| Compound | Functional | Remark | Segregation energy relative to the most stable site in bulk Mo (negative = favourable) [eV] |
|---|---|---|---|
| Si diffusion along the Σ5 (001) twist grain boundary in bcc Mo | PBEsol | the same calculation in r2SCAN missed its lab check | -0.80 |